Simulation summary

- Cu2ZnPbS4 in Pmn21: PBE density of states within about 0.4 eV of the Fermi level 0.424 states/eV per atom
- orthorhombic NbMo3Se8 in Pmm2: PBE (remark: doubtful) density of states within about 0.4 eV of the Fermi level 0.275 states/eV per atom
- hexagonal Zr2Al3C4 in P63/mmc: r²SCAN density of states within about 0.4 eV of the Fermi level 0.105 states/eV per atom
- monoclinic PdNiSi2 in P21/m: r²SCAN density of states within about 0.4 eV of the Fermi level 0.267 states/eV per atom